| formula | symmetry | theory | largest atomic moment [μB] | magnetisation [T] | lead of parallel spins over the best other order [meV per magnetic atom] |
|---|---|---|---|---|---|
| cubic CuLaO3 | - | r2SCAN+U | 0.77 | 0.00 | -137 |
| Mo4O11 | Pc | r2SCAN+U | 1.27 | 0.03 | -48 |